Simulation summary

A C atom occupying a N lattice site (C_{N}) in Zr₄GaPN₂ (P-6m2) (1 in 8) was studied in HSEsol, where its N(E) within ~0.4 eV of EF equals 0.212 states/eV per atom. Within r2SCAN+rVV10, a 2D slab of Bi₂Sb₂Ga₂Te₉ (C2/m) (1 layer) is found to have an E_f of -0.13 eV per atom. A Ca atom occupying a Zr lattice site (Ca_{Zr}) in baddeleyite (ZrO₂) (1 in 8) was studied in r2SCAN, where its total spin moment ms of the cell equals 2 Bohr magnetons and its maximum local spin moment equals 0.596 Bohr magnetons. Within r2SCAN, Cd₂HgSeTe₂ (Cm) is found to have a unit-cell parameter a of 15.06 Å, a b-axis length of 4.556 Å and a c-axis length of 6.398 Å. Within PBEsol, a Pb atom occupying a Ru lattice site (Pb_{Ru}) in RuB (P-6m2) (1 in 18) is found to have a N(E) within ~0.4 eV of EF of 0.325 states/eV per atom. Within HSE06, the (001) facet of TlCl (Fm-3m) (15.8 Å film) is found to have a surface energy per unit area of 0.07 J/m^2. The (10-10) facet of Y₃Ag₃Si₂Ge (P-62m) (6.0 Å film) was studied in MS-PBEl, where its N(E) within ~0.2 eV of EF equals 0.382 states/eV per atom. Within LDA, ordered ZnS₀.₁₂₅Te₀.₈₇₅ (R3m) is found to have a theoretical largest eigenvalue gap in the neighborhood of the Fermi level of 0.437 eV and a theoretical gap between the highest occupied and lowest unoccupied levels of 0.437 eV.